Hf3Ti3GeSi2 [P-62m] by PET-MAD-S 1.6 (machine-learned potential) => C44 96.64 GPa, polycrystalline Poisson's ratio ν (Hill average) 0.254, longitudinal acoustic velocity (polycrystalline average) 5.073 km s⁻¹, polycrystalline shear wave velocity 2.915 km s⁻¹, θD^el 372.2 K
Hf6InN [R-3] by PET-OMat-S (machine-learned potential) => C44 54.08 GPa, polycrystalline Poisson's ratio ν (Hill average) 0.309, longitudinal acoustic velocity (polycrystalline average) 3.886 km s⁻¹, polycrystalline shear wave velocity 2.043 km s⁻¹, θD^el 251.2 K
Ca3Au2AgIn3 [P-62m] by PET-OMat-S (machine-learned potential) => C44 31.22 GPa, polycrystalline Poisson's ratio ν (Hill average) 0.334, longitudinal acoustic velocity (polycrystalline average) 3.136 km s⁻¹, polycrystalline shear wave velocity 1.567 km s⁻¹, θD^el 180.0 K
Nb4VIr5 [P4/mmm] by PET-MAD-S 1.6 (machine-learned potential) => C44 99.99 GPa, polycrystalline Poisson's ratio ν (Hill average) 0.336, longitudinal acoustic velocity (polycrystalline average) 4.905 km s⁻¹, polycrystalline shear wave velocity 2.439 km s⁻¹, θD^el 326.8 K
Mg6CuZn [I4/mmm] by PET-MAD-S 1.6 (machine-learned potential) => C44 42.32 GPa, polycrystalline Poisson's ratio ν (Hill average) 0.283, longitudinal acoustic velocity (polycrystalline average) 5.021 km s⁻¹, polycrystalline shear wave velocity 2.764 km s⁻¹, θD^el 341.5 K
ordered Sn0.1875Si0.3125Ge0.5 [R3m] by MACE-MPA-0 (machine-learned potential) => C44 25.89 GPa, polycrystalline Poisson's ratio ν (Hill average) 0.306, Vickers hardness (empirical model) 4.314 GPa
Ta4Nb3 [R-3m] by PET-OMAD-S (machine-learned potential) => C44 20.65 GPa, polycrystalline Poisson's ratio ν (Hill average) 0.440, longitudinal acoustic velocity (polycrystalline average) 3.736 km s⁻¹, polycrystalline shear wave velocity 1.222 km s⁻¹, θD^el 159.1 K
CdS (cadmium sulfide) [P42/mnm] by GGA-PBEsol => C44 13.12 GPa